{"compound": "silicon carbide", "space_group": "F4̄3m, #216", "system": "under uniaxial compression along [110], all other stress components relaxed", "method": "DFT-r2SCAN", "true compressive stress (at 0.8% compressive strain) [GPa]": 4.01, "true compressive stress (at 2% compressive strain) [GPa]": 10.4, "true compressive stress (at 4% compressive strain) [GPa]": 21.9, "true compressive stress (at 6% compressive strain) [GPa]": 34.7, "true compressive stress (at 8% compressive strain) [GPa]": 48.9, "true compressive stress (at 10% compressive strain) [GPa]": 64.6}